Q: What does DFT-r2SCAN give for HfCoGe2 in Pbam?
A: The net moment is 0.00 μB per atom.